Crystal	Space group	Case	Theory	Remark	Change in the relaxed work of separation per V atom (its segregation energy from the crystal to the new surface, negative if it embrittles) [eV]	Relative change in the relaxed work of separation (from the pure crystal's) [%]
Ir	#225	brittle cleavage along a (111) sheet of V solutes occupying Ir lattice sites, 3.91 V per nm² or 1 per 4 primitive cells of the plane, neutral cell, cut between atomic planes 2.22 Å apart	RPBE on rescaled r²SCAN geometries	the same calculation in r2SCAN missed its lab check; may be of another magnetic state	0.55	8.2